## Sr<sub>2</sub>BaCd [P4mm, tetragonal]
SevenNet-0 (machine-learned potential) results
elastic constant C44: 5.94 GPa
Poisson's ratio (Hill average): 0.317
longitudinal speed of sound in a polycrystal: 2.441 km/s
transverse speed of sound in a polycrystal: 1.264 km/s
elastic Debye temperature: 117.2 K